First-principles data

compound & symmetry & case & theory & remark & result \\
\hline
alpha-TeO2 & P41212 & interstitial Pd & DD-RSH-CAM & - & minimum Pd–O interatomic distance in charge state +4 1.89 Å; minimum Pd–O interatomic distance in charge state +2 1.94 Å; minimum Pd–O interatomic distance in charge state +1 2.08 Å; minimum Pd–O interatomic distance in charge state 0 1.99 Å \\
clean β-Ga$_2$O$_3$(010) slab & - & Cl atom (bonded to 2 Ga of the surface; one of 2 alike) of reacted Si2Cl6 (split into Cl4Si2 (on O) and 2 × Cl (on Ga)), adsorbate coverage of 0.73 per nm² & r2SCAN ΔSCF on r2SCAN+rVV10 geometries & not checked against measurements; the surface is metastable, as it has a lower form; other products may be lower & Cl 2p3/2 core-level shift (CLS) from the line of Cl bound to Si in gas-phase Si$_2$Cl$_6$ -1.17 eV; initial-state component of the Cl 2p3/2 binding energy shift with respect to Cl bound to Si in gaseous Si$_2$Cl$_6$ 0.22 eV; electronic relaxation part of the chlorine 2p3/2 XPS shift, referenced to Cl attached to Si in Si$_2$Cl$_6$ vapour -1.39 eV \\
an O vacancy near the interface of amorphous La2O3 on amorphous HfO2 & - & 5.4 Å into the amorphous HfO2 from interface 1, at a site bonded to 3 Hf & r²SCAN & one site in one model; the glass itself may hold the carrier; the same calculation in HSE06 missed its lab check & thermodynamic charge-state transition energy (0/-2) measured from the valence band top of amorphous La$_2$O$_3$ 3.44 eV \\
a-InGaZnO (In:Ga:Zn = 1:1:4) & - & O atom (bonded to 1 In and 2 Zn; 3.42 Å from the defect) at interstitial H (charge +1; as a hydroxyl; nearest metals Zn at 2.4 Å, Zn at 2.5 Å, Zn at 2.5 Å, Zn at 2.7 Å and In at 3.2 Å) & r²SCAN & such values missed their lab check; a learned potential made the glass & electric quadrupole coupling constant C_Q of the O-17 nucleus 5.30 MHz; η (EFG) 0.56 \\